NpU2N6 (space group C2/m)
functional: HSE06
theoretical minimum direct energy gap: 1.42 eV

NpLi6O6 (space group R-3m)
functional: r2SCAN+U
theoretical minimum direct energy gap: 3.11 eV
theoretical electronic band gap Eg with SOC included: 2.67 eV